Calculated properties

B at the Σ3 symmetric tilt boundary with (111) boundary plane and [11̄0] tilt axis in fcc Cu, 1 solute atom per 0.66 nm² by r2SCAN (remark: only its sign was checked against measurements) -> Rice-Wang change in the work of separation per solute atom (negative if embrittling) (solute at its most stable site on either fracture surface) -0.37 eV, change in the work of separation per area (solute at its most stable site on either fracture surface) -0.09 J/m²
bcc Mo Σ3 (112)[11̄0] symmetric tilt grain boundary containing H solute, 1 solute atom per 0.73 nm² by PBEsol (remark: only its sign in r2SCAN was checked against measurements) -> Rice-Wang change in the work of separation per solute atom (negative if embrittling) (solute at its most stable site on either fracture surface) -0.76 eV